Calculated properties

the reaction C2H4* → 2 CH2* on Al/Cu-terminated θ-CuAl2(101) by RPBE//rev-vdW-DF2 (remark: not checked against measurements) → energy of reaction with all species adsorbed separately 0.41 eV
a-Hf$_{2}$Si$_{2}$O$_{5}$N$_{2}$, reaction Si-O + NH3 → Si-NH2 + H-O of one molecule with one Si-O bond, one 1.59 Å Si–O bond chosen for a low transition state, attacked Si bonded to 3 O and 1 N, leaving O bonded to 1 Si and 1 Hf at 132° to the bond by r2SCAN on r2SCAN+rVV10 geometries (remark: the same calculation in r2SCAN+rVV10 missed its lab check on reaction energies; a learned potential made the glass; other bonds change too; the search is unsure in glasses with a metal) → ΔE$_{r}$ with respect to the isolated gas molecule and the empty glass host (exothermic if < 0) 0.28 eV
surface reaction of adsorbed Si$_{3}$H$_{8}$ with adsorbed Cl, giving adsorbed SiH$_{3}$SiH$_{2}$SiH$_{2}$ and HCl, on Si-terminated tetragonal WSi$_{2}$(112) carrying 8.0 pre-adsorbed Cl per nm², 1.24 nm² surface supercell by RPBE//rev-vdW-DF2 (remark: not checked against measurements; the surface itself rearranges; the layer rearranges into a lower form than its reference; the layer has a lower arrangement that the search missed; may include a further rebuilding of the surface) → energy of reaction with all species adsorbed separately 0.90 eV
SiO$_{2}$(101) (α-cristobalite, 4.9 single silanols/nm²), reaction O-InMe2* + H → O-InMe* + CH4 (ligand's removal by a hydrogen atom; following O-H* + InMe3 → O-InMe2* + CH4; the grafted In is bonded to one O and one OH of the surface), 1.63 nm² surface cell by rev-vdW-DF2//r2SCAN+rVV10 (remark: not checked against measurements) → overall reaction energy ΔE (isolated reactants → isolated products) -2.00 eV, reaction energy ΔE$_{r}$ before product desorption, referenced to the separated reactants -2.15 eV, ΔE for desorption of the volatile product 0.16 eV
dissociation of adsorbed CH$_{2}$OH into adsorbed CH$_{2}$ and OH on Al/Cu-terminated η2-CuAl(001) (axis setting b < c < a) by RPBE//rev-vdW-DF2 (remark: not checked against measurements) → energy of reaction with all species adsorbed separately -1.09 eV
otherwise H-passivated Si(110) surface, reaction AsH2* + H* → AsH* + H2(g) (elimination from an adsorbed fragment; the group's H leaves with the other site's H) at two bonded surface atoms (Ge-AsH2 and Ge-H), 1.25 nm² surface cell by r2SCAN+rVV10 (remark: not checked against measurements; the path's product lies well above the lowest) → reaction energy to the separated products 1.75 eV, reaction energy excluding product desorption 1.70 eV, ΔE for desorption of the volatile product 0.04 eV
β-Si$_{3}$N$_{4}$(0001) with a mixed termination of 6.0 NH$_{2}$ nm⁻² and 6.0 NH nm⁻², etch step (*N)SiF3 + Cl2(g) → *NCl + SiClF3(g) (Cl2 breaking the last Si-N back bond; once the site has reacted with 2 HF; the site also has a dative bond), 1.50 nm² supercell by rev-vdW-DF2//r2SCAN+rVV10 (remark: not checked against measurements; other bonds change too; the by-product is still bonded; the reference surface relaxed to a lower form) → reaction energy before product desorption (relative to isolated reactants) -0.53 eV, energy required to desorb the volatile reaction product 0.56 eV
NH$_{3}$ + F → NH$_{2}$ + HF reaction with all species adsorbed on Rh(100) by RPBE//rev-vdW-DF2 (remark: not checked against measurements) → energy of reaction with all species adsorbed separately 0.20 eV